Calculated properties

Formula; Symmetry; Method; Result
monoclinic Tl2PaBr6; P2_1/c, #14; r²SCAN+rVV10; "occupation n_6s per Tl atom 2.0; centre of gravity of the occupied Tl 6s states with respect to the top of the valence band -5.10 eV; occupation n_6p per Tl atom 0.7; occupation n_6d per Pa atom 2.3; occupation n_5f per Pa atom 1.8; centre of gravity of the occupied Pa 5f states with respect to the top of the valence band -1.33 eV"
orthorhombic BWO (Bi2WO6); Cmc2_1, #36; DFT (r2SCAN); "occupation n_2p per O atom 4.9; centre of gravity of the occupied O 2p states with respect to the top of the valence band -2.47 eV"
tetragonal Sr5Pb3; I4/mcm, #140; DFT (r2SCAN); "occupation n_6s per Pb atom 1.8; lead 6s band centre (filled states only, Fermi level at zero) -7.90 eV; occupation n_6p per Pb atom 4.1; lead 6p band centre (filled states only, Fermi level at zero) -1.02 eV"
monoclinic Zn2TeF8; C2/m, #12; DFT (r2SCAN); "occupation n_3d per Zn atom 10; centre of gravity of the occupied Zn 3d states with respect to the top of the valence band -4.27 eV; occupation n_5s per Te atom 1.8; centre of gravity of the occupied Te 5s states with respect to the top of the valence band -8.28 eV; occupation n_5p per Te atom 1.3; centre of gravity of the occupied Te 5p states with respect to the top of the valence band -6.51 eV"
Pd5RhTe12; C2/m; r²SCAN+rVV10; "occupation n_5p per Te atom 4.1; tellurium 5p band centre (filled states only, Fermi level at zero) -3.28 eV"
orthorhombic YbNiAl2; Cmcm, #63; DFT (r2SCAN); "occupation n_3p per Al atom 2.2; aluminum 3p band centre (filled states only, Fermi level at zero) -2.90 eV"
trigonal HfZr3C2Sb2; P3m1, #156; DFT (r2SCAN); "occupation n_5d per Hf atom 3.0; occupation n_4d per Zr atom 3.0; occupation n_2p per C atom 3.3; carbon 2p band centre (filled states only, Fermi level at zero) -3.42 eV; occupation n_5s per Sb atom 1.6; antimony 5s band centre (filled states only, Fermi level at zero) -9.90 eV"
monoclinic CaGeSiO5; C2/c, #15; DFT (r2SCAN); "occupation n_4s per Ge atom 0.6; centre of gravity of the occupied Ge 4s states with respect to the top of the valence band -8.21 eV; occupation n_4p per Ge atom 1.0; centre of gravity of the occupied Ge 4p states with respect to the top of the valence band -5.16 eV; occupation n_3p per Si atom 0.9; centre of gravity of the occupied Si 3p states with respect to the top of the valence band -4.37 eV"
monoclinic Ba8PdAu2P; P2/m, #10; DFT (r2SCAN); "occupation n_5p per Ba atom 6.0; barium 5p band centre (filled states only, Fermi level at zero) -14.47 eV; occupation n_4d per Pd atom 9.7; palladium 4d band centre (filled states only, Fermi level at zero) -2.93 eV; occupation n_5d per Au atom 9.9; gold 5d band centre (filled states only, Fermi level at zero) -4.79 eV"
tetragonal HfZr2In; P4/mmm, #123; DFT (r2SCAN); "occupation n_5p per In atom 2.5; indium 5p band centre (filled states only, Fermi level at zero) -2.46 eV"
monoclinic Tm2OS2; P2_1/c, #14; DFT (r2SCAN); "occupation n_5d per Tm atom 1.6; centre of gravity of the occupied Tm 5d states with respect to the top of the valence band -3.43 eV; occupation n_2p per O atom 4.9; centre of gravity of the occupied O 2p states with respect to the top of the valence band -3.36 eV; occupation n_3p per S atom 4.8; centre of gravity of the occupied S 3p states with respect to the top of the valence band -1.86 eV"
LiAc3Cr2O9; C2; r²SCAN+U; "occupation n_3d per Cr atom 3.9; centre of gravity of the occupied Cr 3d states with respect to the top of the valence band -3.12 eV; occupation n_6d per Ac atom 1.0; centre of gravity of the occupied Ac 6d states with respect to the top of the valence band -3.21 eV; occupation n_5f per Ac atom 0.4; centre of gravity of the occupied Ac 5f states with respect to the top of the valence band -2.73 eV"
monoclinic Mg6Pt5Cu; P2/m, #10; DFT (r2SCAN); "occupation n_5d per Pt atom 9.4; platinum 5d band centre (filled states only, Fermi level at zero) -3.43 eV; occupation n_3d per Cu atom 9.8; copper 3d band centre (filled states only, Fermi level at zero) -3.06 eV"
monoclinic Rb2Cu3F8; C2/m, #12; r²SCAN+U; "occupation n_4p per Rb atom 6.0; centre of gravity of the occupied Rb 4p states with respect to the top of the valence band -8.08 eV; occupation n_3d per Cu atom 9.1; centre of gravity of the occupied Cu 3d states with respect to the top of the valence band -2.90 eV; occupation n_2p per F atom 5.7; centre of gravity of the occupied F 2p states with respect to the top of the valence band -2.77 eV"
BaLa2Ni; R-3m; DFT (r2SCAN); "occupation n_5p per Ba atom 6.0; barium 5p band centre (filled states only, Fermi level at zero) -14.52 eV; occupation n_5d per La atom 2.3; lanthanum 5d band centre (filled states only, Fermi level at zero) -1.60 eV; occupation n_4f per La atom 0.1; lanthanum 4f band centre (filled states only, Fermi level at zero) -1.68 eV"
BaPdSn6; P4/mmm; DFT (r2SCAN); "occupation n_5p per Sn atom 2.6; tin 5p band centre (filled states only, Fermi level at zero) -3.18 eV"
Ni2PtZn; I-4m2; DFT (r2SCAN); "occupation n_3d per Ni atom 8.8; nickel 3d band centre (filled states only, Fermi level at zero) -1.99 eV; occupation n_5d per Pt atom 9.2; platinum 5d band centre (filled states only, Fermi level at zero) -3.77 eV; occupation n_3d per Zn atom 10; zinc 3d band centre (filled states only, Fermi level at zero) -7.40 eV"
Cu3SbS3; P212121; DFT (r2SCAN); "occupation n_3d per Cu atom 9.8; centre of gravity of the occupied Cu 3d states with respect to the top of the valence band -2.11 eV; occupation n_5s per Sb atom 1.8; centre of gravity of the occupied Sb 5s states with respect to the top of the valence band -8.91 eV; occupation n_5p per Sb atom 2.5; occupation n_3p per S atom 4.8"
tetragonal Na5Ho4Si4O16F; I-4, #82; DFT (r2SCAN); "occupation n_5d per Ho atom 1.2; centre of gravity of the occupied Ho 5d states with respect to the top of the valence band -2.77 eV; occupation n_3p per Si atom 0.9; centre of gravity of the occupied Si 3p states with respect to the top of the valence band -3.58 eV; occupation n_2p per O atom 5.1; centre of gravity of the occupied O 2p states with respect to the top of the valence band -1.97 eV"
monoclinic C16H15BrN2O2; P2_1, #4; r²SCAN+rVV10; "occupation n_2p per C atom 2.8; centre of gravity of the occupied C 2p states with respect to the top of the valence band -5.18 eV; occupation n_1s per H atom 0.7; centre of gravity of the occupied H 1s states with respect to the top of the valence band -5.88 eV; occupation n_2p per O atom 4.4; centre of gravity of the occupied O 2p states with respect to the top of the valence band -4.85 eV"
tetragonal Ca2Ag3Ga4Al; P-4m2, #115; DFT (r2SCAN); "occupation n_4d per Ag atom 9.7; silver 4d band centre (filled states only, Fermi level at zero) -5.41 eV; occupation n_4s per Ga atom 1.3; gallium 4s band centre (filled states only, Fermi level at zero) -6.30 eV; occupation n_4p per Ga atom 2.6; gallium 4p band centre (filled states only, Fermi level at zero) -2.65 eV"
hexagonal CaCdSn; P-62m, #189; DFT (r2SCAN); "occupation n_4d per Cd atom 10; cadmium 4d band centre (filled states only, Fermi level at zero) -9.60 eV; occupation n_5s per Sn atom 1.7; tin 5s band centre (filled states only, Fermi level at zero) -7.61 eV; occupation n_5p per Sn atom 4.2; tin 5p band centre (filled states only, Fermi level at zero) -2.29 eV"
monoclinic Fe5As; C2/m, #12; DFT (r2SCAN); "occupation n_3d per Fe atom 6.8; iron 3d band centre (filled states only, Fermi level at zero) -2.72 eV; occupation n_4s per As atom 1.7; arsenic 4s band centre (filled states only, Fermi level at zero) -12.34 eV; occupation n_4p per As atom 3.9; arsenic 4p band centre (filled states only, Fermi level at zero) -5.25 eV"
orthorhombic NH4CuPO4·H2O; Pmn2_1, #31; r²SCAN+U+rVV10; "occupation n_2p per N atom 4.2; centre of gravity of the occupied N 2p states with respect to the top of the valence band -8.01 eV; occupation n_1s per H atom 0.4; centre of gravity of the occupied H 1s states with respect to the top of the valence band -8.29 eV; occupation n_3d per Cu atom 9.2; centre of gravity of the occupied Cu 3d states with respect to the top of the valence band -3.93 eV"